crystal & space group & theory & result \\
\hline
NiMnF6 & Fm-3m & r2SCAN+U & density ρ 3.49 g/cm³ \\
YRh4Cd & F-43m & r²SCAN & density ρ 10.04 g/cm³; decomposition energy (negative if stable) -7 meV atom⁻¹; cohesive energy of the solid 4.95 eV/atom; electronic density of states at the Fermi level N(EF) 0.76 per eV per atom \\
Hf6Ga2CN & Fm-3m & r²SCAN & density ρ 12.03 g/cm³; cohesive energy of the solid 6.31 eV/atom; electronic density of states at the Fermi level N(EF) 0.63 per eV per atom \\
CsCrBr3 & C2/c & r2SCAN+rVV10 & density ρ 4.51 g/cm³; decomposition energy (negative if stable) -12 meV atom⁻¹; cohesive energy of the solid 3.27 eV/atom \\